{"compound": "borophosphosilicate glass (BPSG) with 3 B and 2 P atoms per 14 Si atoms (Si28B6P4O75 cell)", "system": "one Xe atom, at the diffusion bottleneck of one model cell, within a ring of 7 silicon, 1 boron and 8 oxygen atoms, centred 1.62 Å from the nearest atom of the undistorted glass, with a closest contact of 2.68 Å between Xe and B", "method": "r²SCAN+rVV10", "remark": "not checked against measurements; the glass is a bond-switching model", "bottleneck energy of the easiest permeation path through the glass, relative to the permeant in vacuum [eV]": 2.95, "Ea for diffusion (highest transition state on the easiest route through the glass vs. the most stable site) [eV]": 3.21, "zero-point energy correction to the permeation barrier [eV]": 0.02}
{"compound": "initially adsorbate-free monoclinic ZrO2(-111) after uptake of 3.0 HF per nm²", "system": "cell area 1.33 nm²", "method": "r²SCAN+rVV10", "remark": "a rebuilt layer, which a real surface needn't reach", "vacuum potential energy step change from the unmodified surface, relative to the deep-slab potential [eV]": -0.34}
{"compound": "gas-phase dissociative electron attachment e⁻ + GaH3(NMe3) → GaH3⁻ + NMe3", "method": "PBE0-D3(BJ)//ωB97X-D3(BJ)", "remark": "not checked against measurements", "0 K thermochemical limit for the reaction [eV]": 0.69}
{"compound": "α-trisilicon tetranitride", "system": "phosphorus interstitial (P_i)", "method": "G₀W₀@r²SCAN + r²SCAN relaxation energies", "remark": "a lower state may be missing; the host's gap may be too narrow; not converged with the cell's size; not checked against measurements", "(1+/2+) CTL above the VBM [eV]": 2.11, "(0/1+) CTL above the VBM [eV]": 2.90, "acceptor ionization energy (1-/0) [eV]": 3.73, "(3-/1-) CTL above the VBM [eV]": 5.30}
{"compound": "P21/c Hf0.5Zr0.5O2 with 6.25% of the cations replaced by Ti", "system": "epitaxially strained to the (001) plane of the polar phase at -3% biaxial strain, in its own lowest-energy orientation, single Hf15Zr15Ti2O64 SQS", "method": "r²SCAN+rVV10", "remark": "not checked against measurements", "relative energy (polar Pca2_1 film = 0) [meV per formula unit]": -37.6}
{"compound": "splitting of CCHCC* into co-products CHC* and C2* on the (110) face of tungsten", "method": "r²SCAN+rVV10//rev-vdW-DF2", "remark": "the same calculation in rev-vdW-DF2 missed its lab check", "activation barrier relative to the adsorbed reactant [eV]": 0.16}
{"compound": "symmetric tilt boundary on the (11-23) plane of hcp titanium, rotation axis [1-100]", "method": "LDA + Landauer transport", "remark": "the same calculation in r2SCAN missed its lab check; may depend on the cell's size; its magnetic state is unsure", "spin-up RA product [fΩ m²]": 8.29, "spin-down areal resistance [fΩ m²]": 8.29}
{"compound": "the gas-phase dissociative electron attachment e⁻ + ZrCl(NMe2) → ZrCl + NMe2⁻", "method": "PBE0-D3(BJ)//ωB97X-D3(BJ)", "remark": "not checked against measurements; a ground state's spin is unsure", "0 K thermochemical limit for the reaction [eV]": 3.51}
{"compound": "gas-phase abstraction Ru(Me-amd)2(CO)2 + H → Ru(CH3NC(CH3)NCH2)(Me-amd)(CO)2 + H2", "system": "Me-amd: N,N'-dimethylacetamidinate", "method": "ωB97X-D3(BJ)", "doublet TS entropy relative to isolated reactants (T = 298 K, p = 1 bar) [J/(mol K)]": -108.3, "zero-point energy of the doublet transition state relative to the separated reactants [kJ mol⁻¹]": -3.8}
{"compound": "electron-induced cleavage of a free SeH(CF3) molecule into neutral SeH, the CF3⁺ fragment ion and 2 outgoing electrons", "method": "B2GP-PLYP-D3(BJ)//ωB97X-D3(BJ)", "remark": "not checked against measurements", "0 K thermochemical limit for the reaction [eV]": 11.69}
{"compound": "amorphous HfAl2O5 with one added Ru atom", "system": "charge +1, Fermi level at the gap centre, ⟨lowest-energy site⟩ averaged over the simulation cells", "method": "DD-PBE0 on r²SCAN geometries", "remark": "not checked against measurements; a learned potential made the glass; the glass settled further in some cells", "formation energy with μ_Ru set to the energy of an isolated Ru atom [eV]": -2.63}
{"compound": "pair of neutral Cl and Cd atoms in vacuum", "system": "lowest state identified, atoms colliding head-on, vs. initial relative kinetic energy", "method": "scalar-relativistic Hartree-Fock", "remark": "not checked against measurements", "classical turning point at 1000 eV [Å]": 0.574, "classical turning point at 3000 eV [Å]": 0.3889}